First-principles data

formula	symmetry	system	theory	result
Ta3Mo4	I4/mmm	-	DFT-r2SCAN	lattice parameter along the a axis 3.206 Å; c lattice constant 22.54 Å; theoretical density 13.29 g/cm³; average distance from each atom to its closest neighbor 2.756 Å; smallest separation between any molybdenum atom and another atom 2.718 Å
Ge2BiSc3Te8	Pm	+1% uniaxial strain along [010]	rev-vdW-DF2	strain energy 0.501 meV atom⁻¹; longitudinal stress in uniaxial tension (+) or compression (−) 0.554 GPa
B2 ScAg	Pm-3m	-	DFT-PBEsol	bulk elastic modulus 92 GPa
In3Zn2Ag4Au3	P3m1	-	DFT-HSE06	calculated band-gap energy 0.0 eV
Sr2Te3	P-1	at the lattice parameters of Sr2Se3	DFT-PBEsol	calculated smallest direct gap 0.389 eV
PbRhZrLi	F-43m	-	DFT-r2SCAN	G_VRH 57.11 GPa; modulus of elasticity (Hill average) 148.6 GPa; stiffness matrix element C11 175.4 GPa; stiffness matrix element C12 98.76 GPa; stiffness matrix element C44 74.60 GPa
W2S3Se	R3m	-2.4% biaxial strain parallel to (0001)	rVV10	calculated smallest direct gap 1.947 eV
Si5C	P2/m	-0.75% biaxial strain parallel to (001)	DFT-r2SCAN	lattice parameter along the a axis 6.223 Å; b lattice parameter 3.544 Å; c lattice constant 8.865 Å; theoretical density 2.589 g/cm³; average distance from each atom to its closest neighbor 2.080 Å; shortest C–X distance (X in the first shell) 1.630 Å